DFT results

* Sr(AsF6)(BF4) [Pnma]: r²SCAN calculated lowest direct bandgap 6.42 eV
* vanadium ruthenium arsenide (V5Ru6As) [Immm]: r²SCAN atomic volume 13.4 Å³/atom